DFT results

When monoclinic V$_2$MoO$_4$ (space group Cc, monoclinic) is calculated with HSE06, the average altermagnetic spin splitting (HSE06) is 0.046 eV.